Computed values

We ran PBEsol on SrMg2Bi2 in P-3m1 and found that its mean atomic volume is 31.4 Å3/atom.
When InC in P63mc is calculated with r2SCAN, the wavenumber of the lowest-lying optical phonon at the Brillouin zone centre (negative if imaginary) is 78.57 1/cm.
When cubic ordered Mg$_{0.75}$Cd$_{0.25}$O in Pm-3m (+1% isotropic strain within the (001) plane) is calculated with HSE06@PBE, the calculated smallest valence-to-conduction band gap at the same k-point is 4.638 eV.
We ran MACE-MPA-0 (machine-learned potential) on tetragonal GaGeInTe$_4$ in I-4m2 and found that its E$_{form}$ is -0.10 eV per atom.
When orthorhombic ordered Ta$_{0.5}$Nb$_{0.5}$WSe$_4$ in Cmmm is calculated with PBE (remark: doubtful: it includes the strain energy of another functional's geometry), the E$_{form}$ is -0.33 eV per atom.
When orthorhombic ordered PbZr$_{0.5}$Ti$_{0.5}$O$_3$ in Pmm2 is calculated with PBEsol (remark: doubtful), the effective mass of electrons is 1.01 m_0.
We ran MACE-MPA-0 (machine-learned potential) on monoclinic In$_3$N$_6$Sc$_2$Y in Cm (+2.4% (001) biaxial strain, out-of-plane dimension fixed) and found that its elastic strain energy is 15.88 meV/atom and its mean in-plane stress (negative in compression) is 7.738 GPa.
When hexagonal AlN$_3$P$_2$ in P-6m2 is calculated with r2SCAN+rVV10, the electronic density of states near the Fermi level (within about 0.4 eV) is 0.279 states/eV per atom.
When PbC2O4 in P-1 (+1% biaxial strain in the (001) plane) is calculated with LDA, the calculated smallest valence-to-conduction band gap at the same k-point is 2.670 eV.
We ran PBE on monoclinic AuInS$_2$ in C2/m and found that its E$_{form}$ is -0.18 eV per atom.
We ran SevenNet-0 (machine-learned potential) on rhombohedral NbO$_8$Zr$_3$ in R-3m and found that its K$_0$ is 218 GPa.
When trigonal ordered MoSe$_{0.5}$Te$_{1.5}$ in P3m1 (uniaxially strained by +2% along [11-20], zero transverse strain) is calculated with HSE06@PBE, the calculated band gap E$_g$ is 0.85 eV.
When hexagonal MnMoN$_2$ in P-6m2 (lattice parameters set to WMoN$_2$ values) is calculated with WC, the net spin moment is 0.85 μB/atom.
In experiments on Pt (Fm-3m), the bulk modulus is 278.3 GPa (298 K, isothermal). We ran PBE on Pt in Fm-3m and found that its K$_0$ is 249 GPa.
We ran MACE-MPA-0 (machine-learned potential) on orthorhombic ordered Pt$_2$Ge$_{0.75}$Si$_{0.25}$ in Pmm2 (remark: doubtful: it relaxed to a cell whose proportions differ from the given one's by over 8%) and found that its wavenumber of the lowest-lying optical phonon at the Brillouin zone centre (negative if imaginary) is -108.1 1/cm.
We ran PET-MAD-S 1.6 (machine-learned potential) on hexagonal MoN$_2$Ti in P-6m2 and found that its wavenumber of the lowest-lying optical phonon at the Brillouin zone centre (negative if imaginary) is 193.8 1/cm.